BEEF-vdW run on VZr₂C (P-6m2) finished: formation energy = -0.27 eV per atom
LAK run on TiZrHfBa₃O₉ (P3m1), biaxially strained by -1% in the (0001) plane finished: theoretical band-gap energy = 3.30 eV